formula & symmetry & method & hyperbolic bandwidth [eV] & average interband contribution to Im(ε) in the 800–2500 nm range \\
\hline
YCu3 & Pmmn & r2SCAN & 0.00 & 45 \\
RhPtBi$_4$ & #14 & r2SCAN+rVV10 & 0.00 & 40 \\
La$_2$YIn$_3$ & #123 & r2SCAN & 0.00 & 39 \\
La$_2$Rh$_3$PdGe$_4$ & #115 & r2SCAN & 0.00 & 40 \\
Cu$_4$Si & #74 & r2SCAN & 0.00 & 26 \\
Pd$_2$AgAu$_5$ & #55 & r2SCAN & 0.00 & 15 \\
LaPd4Pt2 & I4/mmm & r2SCAN & 0.00 & 32 \\
Ba$_2$AuS & #59 & r2SCAN+rVV10 & 0.22 & 10 \\
Ca$_4$Pd$_2$Ag$_3$ & #164 & r2SCAN & 0.00 & 32 \\
Sr$_2$Ni$_3$RhSn$_4$ & #115 & r2SCAN & 0.00 & 38 \\
TiCu$_6$Zn$_5$ & #65 & r2SCAN & 0.00 & 44 \\
VFeRh$_2$ & #139 & r2SCAN & 0.00 & 47 \\